Calculated properties

Pt5Al3 in Pbam, no. 55 / mTASK / average DOS within approximately ±0.4 eV of the Fermi level 0.254 states/eV per atom
SrCaHf2Sb4 in P2/m, no. 10 / HSE06 / average DOS within approximately ±0.4 eV of the Fermi level 0.157 states/eV per atom
Ga8As3Sb5 in P1, no. 1 / PBEsol / average DOS within approximately ±0.4 eV of the Fermi level 0.052 states/eV per atom
Sc6PtSe2 in P-62m, no. 189, neutral native Se interstitial (Se_{i}), cell size N_atoms = 27 / HSE06 / average DOS within approximately ±0.4 eV of the Fermi level 0.545 states/eV per atom
Ag6Al5 in Cm, no. 8, Pb on the Al site (Pb_{Al}) (next to 4 Ag and 8 Al), on 1 of 15 sublattice sites / PBEsol / average DOS within approximately ±0.4 eV of the Fermi level 0.327 states/eV per atom
Ta3W2Mo in Cmmm, no. 65 / OFR2 / average DOS within approximately ±0.4 eV of the Fermi level 0.778 states/eV per atom
Sc3Pt2Ag3 in P31m, no. 157 / r2SCAN / average DOS within approximately ±0.4 eV of the Fermi level 0.566 states/eV per atom
A15 V3Au in Pm-3n, Rh substituting for V, 1 in 24 / HSE06 / average DOS within approximately ±0.4 eV of the Fermi level 0.792 states/eV per atom
L12 Fe3Ga, Be on the Fe site (Be_{Fe}), 8.33% Be-doped / r2SCAN / average DOS within approximately ±0.4 eV of the Fermi level 0.447 states/eV per atom / spin polarisation of the electronic states near the Fermi level -28.93 % / net μ_spin per cell 26.21 μB / largest atomic spin magnetic moment 2.534 μB
Zr8Pt2InGa5 in I4/mmm, no. 139 / HSE06 (remark: doubtful: the cells may differ in a second way, such as a distortion that only some of them made, so their differences needn't come from the stated change) / average DOS within approximately ±0.4 eV of the Fermi level 0.524 states/eV per atom / excess enthalpy over a mechanical mixture of P4/mmm Zr4PtIn3 and P4/mmm Zr4PtGa3 4.332 meV per atom
LaIrPtGa2 in Cmme, no. 67, Au on the Pt site (Au_{Pt}), on 1 of 6 sublattice sites / HISS / average DOS within approximately ±0.4 eV of the Fermi level 0.382 states/eV per atom
In5AlN2As4 in P3m1, no. 156 / HSE06 / average DOS within approximately ±0.4 eV of the Fermi level 0.060 states/eV per atom
YCuSi in P6_3/mmc, no. 194, Sc on the Y site (Sc_{Y}), on 1 of 8 sublattice sites / PBEsol / average DOS within approximately ±0.4 eV of the Fermi level 0.452 states/eV per atom
Zr5Sb3S in P-31m, no. 162 / OFR2 / average DOS within approximately ±0.4 eV of the Fermi level 0.558 states/eV per atom
ScRhCu2 in P4/mmm, no. 123 / r2SCAN+SOC / average DOS within approximately ±0.4 eV of the Fermi level 0.204 states/eV per atom
TiGaF6 in R-3, no. 148, Sn on the Ti site (Sn_{Ti}), on 1 of 4 sublattice sites / LDA / average DOS within approximately ±0.4 eV of the Fermi level 0.412 states/eV per atom / spin polarisation of the electronic states near the Fermi level 82.82 % / net μ_spin per cell 2 μB / largest atomic spin magnetic moment 0.596 μB
WGe2 in I4/mmm / WC / average DOS within approximately ±0.4 eV of the Fermi level 0.271 states/eV per atom
ScNiSn in P-62m, no. 189, neutral Sn vacancy (V_{Sn}), cell size N_atoms = 27 / EV93 / average DOS within approximately ±0.4 eV of the Fermi level 0.513 states/eV per atom
Ta2AgAl3 in P6_3/mmc, no. 194, neutral Ag vacancy (V_{Ag}), cell size N_atoms = 36 / r2SCAN-L / average DOS within approximately ±0.4 eV of the Fermi level 0.297 states/eV per atom
Ta2RuCo5 in Cmmm, no. 65, Nb on the Ta site (Nb_{Ta}), on 1 of 8 sublattice sites / PBEsol / average DOS within approximately ±0.4 eV of the Fermi level 1.097 states/eV per atom
Ti2FePt2CuAl2 in P-4m2, no. 115, Ni on the Cu site (Ni_{Cu}), on 1 of 4 sublattice sites / r2SCAN / average DOS within approximately ±0.4 eV of the Fermi level 0.492 states/eV per atom / spin polarisation of the electronic states near the Fermi level 14.03 % / net μ_spin per cell 6.522 μB / largest atomic spin magnetic moment 2.099 μB
Ta2PdSe6 in C2/m, no. 12, As on the Se site (As_{Se}) (site 3 of 3), on 1 of 30 sublattice sites / r2SCAN+D3(BJ)-ATM / average DOS within approximately ±0.4 eV of the Fermi level 0.195 states/eV per atom
Ca2Pt4ZnSn3 in P-4m2, no. 115, neutral Sn vacancy (V_{Sn}) (4-fold site), cell size N_atoms = 30 / r2SCAN+SOC / average DOS within approximately ±0.4 eV of the Fermi level 0.469 states/eV per atom
ScRh2Ni in P4/mmm, no. 123, Pt on the Ni site (Pt_{Ni}), on 1 of 8 sublattice sites / r2SCAN / average DOS within approximately ±0.4 eV of the Fermi level 0.968 states/eV per atom